Crystal  Symmetry  Case  Method  Remark  Result
reactant complex of the gas-phase protolysis Ir(MeCp)(cod) + CH3OH → Ir(CH3O)(cod) + MeCpH  -  singlet; MeCpH: 1-methylcyclopentadiene, cod: 1,5-cyclooctadiene  ωB97X-D3(BJ)  -  entropy at 298 K and 1 bar relative to the separated reactants -155.4 J/(mol K); total Hirshfeld charge on the first reactant's atoms 0.04 e
surface step MoF6* + Al* → MoF5* + AlF* on the (110) face of molybdenum  -  -  RPBE//rev-vdW-DF2  an adsorbed state has a lower form, perhaps behind a barrier; the barrier may be too low, as DFT didn't follow the whole path  activation barrier from the separately adsorbed reactants 0.09 eV
gaseous Rh(OH)3  -  name: trihydroxorhodium  ωB97X-D3(BJ)  -  Hirshfeld charge on the Rh atom 0.50 e; Hirshfeld charge on each hydroxo ligand -0.17 e
polar orthorhombic (Pca21) HfO2 with Sc on 6.25% of the cation sites and compensating vacancies on 1.56% of the O sites  -  (001) film at -1% biaxial strain, one quasi-random Hf30Sc2O63 cell  r²SCAN+rVV10  -  volume per cation site 32.68 Å³; mean polar displacement of the anions from their fluorite sites 0.279 Å; mean in-plane stress (positive if tensile) -4.9 GPa
amorphous indium gallium zinc oxide with an atomic ratio of In:Ga:Zn = 1:1:2  -  O atom (neighbours Zn at 1.86 Å (which has 3 O), Ga at 1.87 Å (4 O), In at 2.27 Å (6 O); 3.2 Å from the defect) at an O vacancy (charge +1; the missing O was bonded to 1 In, 1 Ga and 2 Zn; nearest metals In at 1.8 Å, Zn at 2.4 Å, Zn at 2.4 Å, Ga at 2.7 Å and Zn at 3.4 Å)  HSE06 on r²SCAN geometries  not checked against measurements; a learned potential made the glass; this form is never the stable one in HSE06  isotropic ¹⁷O hyperfine coupling -13.8 MHz; principal ¹⁷O hyperfine value (smallest in size) -3.2 MHz; principal ¹⁷O hyperfine value (middle in size) -3.3 MHz; principal ¹⁷O hyperfine value (largest in size) -35.0 MHz
MnP-type NiSi(010) + 1 adsorbed Ni atom per cell  -  114 Å² surface cell  r²SCAN  not checked against measurements  fraction of reflected electrons that keep their in-plane wavevector 0.65; fraction of electrons reflected into another band 0.39
cubic boron arsenide  F-43m  in tension along [100], other stresses relaxed  r²SCAN  -  transverse strain (along [010], at 30% tensile strain) -1.0 %; transverse strain (along [010], at 32.5% tensile strain) -1.0 %; transverse strain (along [010], at 35% tensile strain) -1.0 %; transverse strain (along [010], at 37.5% tensile strain) -1.4 %
post-reaction complex of the ligand exchange MoO2F2 + AlH3 → MoH(O)2F + AlH2F in the gas phase  -  singlet  ωB97X-D3(BJ)  -  O-Al Mayer bond order (additional bond between the two reactants) 0.90; total Hirshfeld charge on the first reactant's atoms -0.30 e
bare Ru(0001)  -  band of the C-H stretch of CH3 bonded to N (the 4th highest in wavenumber of 5 such; 2 modes per cell) at the reacting site after the step Hf(NMe2)4 → Hf(NMe2)3* + NMe2*, 1.0 nm² cell  r²SCAN+rVV10  such values missed their lab check in r2SCAN+rVV10; the product may have lower forms  harmonic wavenumber (intensity-weighted mean) 2832 cm-1; anharmonic wavenumber (Morse estimate) 2693 cm-1; harmonic wavenumber with D in place of H 2046 cm-1
gas-phase reaction B(tBu)3 → B(tBu)2 + tBu  -  -  a collision-limit estimate on CCSD(T)//PBE0-D3(BJ)  not checked against measurements  log10 of an upper bound on the high-pressure rate constant in s⁻¹ (200 °C) -12.9; log10 of an upper bound on the high-pressure rate constant in s⁻¹ (300 °C) -6.8; log10 of an upper bound on the high-pressure rate constant in s⁻¹ (400 °C) -2.5
the gas-phase dissociative electron attachment e⁻ + SnH3(NCO) → SnH3 + NCO⁻  -  -  PBE0-D3(BJ)//ωB97X-D3(BJ)  not checked against measurements  thermochemical threshold energy at 0 K 0.42 eV
reaction AlCl3(AsH3)(g) → AlCl2(AsH3)(g) + Cl(g)  -  -  r²SCAN-D4//ωB97X-D3(BJ)  not checked against measurements  bond dissociation energy at 0 K 5.05 eV
a free-standing (110) film of 13 cation layers cut from anatase (I41/amd) TiO2  -  bare  r²SCAN+rVV10  not checked against measurements  surface stress along the cell's 5.34 Å edge (positive if tensile) -1.10 N/m; surface stress perpendicular to the cell's 5.34 Å edge (positive if tensile) 0.74 N/m; magnitude of the shear surface stress along the cell's 5.34 Å edge 0.00 N/m
dissociative ionization of gaseous BFI2 into BI2 + F⁺ + 2 e⁻ by electron impact  -  -  ωB97M-V//ωB97X-D3(BJ)  not checked against measurements  thermochemical threshold energy at 0 K 24.44 eV
the reaction Al(CH3)2Br* → Al(CH3)Br* + CH3* on W(110)  -  -  r²SCAN+rVV10//rev-vdW-DF2  the same calculation in rev-vdW-DF2 missed its lab check; no saddle, as the path falls straight to the products; a reactant or product has no intact minimum  energy of the proposed path's top relative to the gas-phase reactant -2.97 eV
one Ga atom on free-standing monolayer h-BN with a 21.8° tilt boundary of pentagons and heptagons, with B-B bonds  -  -  HSE06+rVV10 on r²SCAN+rVV10 geometries  the same calculation in r2SCAN+rVV10 missed its lab check  binding energy (at its deepest site, against the free atom, positive if bound) 1.02 eV; energy relative to the free atom (at the transition state for passing through) 3.70 eV; energy relative to an adatom on the pristine sheet (at its deepest site) -0.72 eV; energy relative to an adatom on the pristine sheet (at the transition state for passing through) 4.01 eV